First-principles data

A (311)-oriented surface of cubic nickel digermanide (NiGe₂) [Fm3̄m, #225] (8.5 Å thick) was studied in DFT (LDA) (remark: doubtful: it includes the strain energy of another functional's geometry), where its surface energy per unit area equals 1.22 J/m².